{"formula": "YHS2", "sg": "Pmn21", "xc": "HSE06+D3", "ρ [g/cc]": 2.922, "nearest-neighbor distance averaged over all atoms [angstrom]": 2.018, "cell parameter a [angstrom]": 4.033, "cell length b [angstrom]": 8.114, "unit cell dimension c [angstrom]": 5.349, "mean nearest-neighbour (NN) separation for sulfur [angstrom]": 2.018}
{"formula": "Rh₄Ni", "sg": "I4/m", "xc": "SG4", "DOS within ~0.2 eV of EF [states/eV per atom]": 1.491}
{"formula": "NaInW₂O₈", "sg": "P3̄m1", "xc": "HLE17", "remark": "doubtful", "average electron effective mass [mₑ]": 2.59}
{"formula": "ZrHfNiSi₃", "sg": "Amm2", "xc": "MACE-MPA-0 (machine-learned potential)", "E_form [eV/atom]": -0.5}
{"formula": "VPb₂I₆", "sg": "C2/m", "xc": "rVV10", "frequency of the lowest Γ-point optical mode (negative values denote imaginary frequencies) [cm-1]": 12.27}
{"formula": "SrMg₂N₂", "sg": "P3̄m1", "case": "-1.5% [11̄00] uniaxial strain", "xc": "AM05", "elastic strain energy [meV per atom]": 1.776, "uniaxial stress σ (positive in tension) [GPa]": -2.543}
{"formula": "HfYB4", "sg": "Pmmm", "xc": "GGA-PBEsol", "E_form [eV/atom]": -0.8}
{"formula": "Nd₂AuZnSi₂", "sg": "P6̄m2", "xc": "HSE03", "remark": "doubtful: the cell isn't fully relaxed", "DOS within ~0.2 eV of EF [states/eV per atom]": 0.399, "near-EF spin polarization [%]": 30.40, "largest atomic spin magnetic moment [μB]": 3.216}
{"formula": "ZrNiCuAl", "sg": "F-43m", "xc": "MS-PBEl", "DOS within ~0.2 eV of EF [states/eV per atom]": 0.441, "average electron speed at the Fermi level [10⁵ m/s]": 3.913}
{"formula": "Ti₂MoAl₃", "sg": "Cmmm", "xc": "HSE", "remark": "without LO-TO splitting", "top zone-centre optical mode [cm-1]": 348}
{"formula": "moissanite-6H (SiC)", "case": "biaxially strained by -1% in the (101̄0) plane", "xc": "GFN1-xTB (tight binding)", "calculated band gap [eV]": 2.2, "experimental value": "unstrained SiC (6H, P63mc): band gap 3.02 eV"}
{"formula": "YSc₃Al₂N₆", "sg": "P2/m", "xc": "GGA-PBEsol", "average volume per atom [Å3/atom]": 11}
{"formula": "MgHF", "sg": "I2₁2₁2₁", "xc": "GGA-PBEsol", "average high-frequency dielectric constant": 1.666, "long-wavelength index of refraction (isotropic average)": 1.291}
{"formula": "MgHg6Te7", "sg": "R3m", "case": "+1.6% uniaxial strain along [0001]", "xc": "HISS", "calculated smallest direct gap [eV]": 0.454, "elastic strain energy [meV per atom]": 1.637, "uniaxial stress σ (positive in tension) [GPa]": 0.960}
{"formula": "Tl₃VSe₃S", "sg": "R3m", "xc": "r²SCAN+SOC", "remark": "doubtful", "average electron effective mass [mₑ]": 1.39}
{"formula": "B₃P₂Sb", "sg": "Imm2", "xc": "r²SCAN", "calculated band gap [eV]": 0.7}
{"formula": "Al₆AsSb₅", "sg": "P3m1", "case": "fixed Ga₆AsSb₅ cell", "xc": "GGA-PBEsol", "nearest-neighbor distance averaged over all atoms [angstrom]": 2.595, "average nearest-neighbor distance at the 4-coordinate Al site [angstrom]": 2.617}
{"formula": "Mg4ZnS4Se", "sg": "R3m", "xc": "r²SCAN+rVV10", "hole conductivity effective mass (directional harmonic mean) [mₑ]": 0.472}
{"formula": "Sc₂HfO₅", "sg": "C2/c", "xc": "GGA-PBEsol", "average volume per atom [Å3/atom]": 12}
{"formula": "Rh2Ni3", "sg": "Immm", "case": "-0.5% biaxial strain in the (100) plane", "xc": "HSE", "net magnetization [μ_B/atom]": 1.1}
{"formula": "InSi₂", "sg": "R3̄m", "xc": "HSE", "average volume per atom [Å3/atom]": 21}
{"formula": "MoSi₅Sn₆", "sg": "P3m1", "xc": "HISS", "DOS within ~0.4 eV of EF [states/eV per atom]": 0.105, "near-EF spin polarization [%]": 10.54, "largest atomic spin magnetic moment [μB]": 2.401}
{"formula": "Mg₃ZnSe₄", "sg": "R3̄m", "xc": "GGA-PBEsol", "average volume per atom [Å3/atom]": 20}
{"formula": "ICl₃", "sg": "P1̄", "case": "pressure: 6 GPa", "xc": "PET-OMAD-S+D3(BJ) (machine-learned potential)", "remark": "without LO-TO splitting", "top zone-centre optical mode [cm-1]": 374}